Compound, System, Method, Remark, Result
"breaking of the Si-Ge bond in a cluster model of SiGe, SiHF2-GeH3, on reaction with HF2⁻ in the aqueous phase", "3 further explicit waters, etchant at 1 mol/L, associative path", r2SCAN-D4/SMD//B3LYP-D4, this method missed its lab check, "ΔG_TS1 relative to the sum of the isolated reactants (Si–F bond making, T = 25 °C) 21.1 kJ mol⁻¹"
the aqueous oxidation of the Ge-H bond of Ge(GeH3)F2-H (a cluster model of germanium) by peracetic acid, "3 further explicit waters, etchant at 1 mol/L, multistep oxidation", LC-ωPBE-D3(BJ)/SMD//B3LYP-D4, "this method missed its lab check; in ωB97M-V/SMD it lies below a neighboring minimum, so is no barrier from that side", Gibbs free energy of the first transition state (Ge-O bond formation and H transfer) relative to the separated reactants at 25 °C 35.5 kJ mol⁻¹
"HF/H3O⁺-mediated Hf–O bond cleavage in Hf(OH)3–OTi(OH)3 in water, a cluster model of doped or mixed HfO2", "3 further explicit waters, etchant at 1 mol/L, its parts already together, a path on which the metal first binds the new group", LC-ωPBE-D3(BJ)/SMD//B3LYP-D4, "this method missed its lab check; includes the metal's uptake of water; the metal may hold too few waters; forms with a further bridge, which can be much lower, were left out", "ΔG_TS1 relative to the sum of the isolated reactants (Hf–F bond making, T = 25 °C) -59.4 kJ mol⁻¹; Gibbs free energy at 25 °C of intermediate Int1 (after the metal binds a new ligand other than water, before bond cleavage) referenced to the infinitely separated reactants -141.8 kJ mol⁻¹; ΔG of the second intermediate vs. separated reactants (bond intact, new ligand other than H2O on the metal, 25 °C) -124.7 kJ mol⁻¹; relative Gibbs energy of TS3 (Hf-O scission, 25 °C, separated reactants = 0) -68.7 kJ mol⁻¹"
"GeH2(OH)-GeH3 + ClO⁻ reaction (aqueous Ge-Ge oxidation, cluster model of Ge)", "3 further explicit waters, etchant at 1 mol/L, multistep oxidation", LC-ωPBE-D3(BJ)/SMD//B3LYP-D4, "this method missed its lab check; no saddle was found, so a constrained structure stands in for it; in ωB97M-V/SMD it lies below a neighboring minimum, so is no barrier from that side", "ΔG_TS1 relative to the sum of the isolated reactants (Ge–O bond making, T = 25 °C) 32.2 kJ mol⁻¹"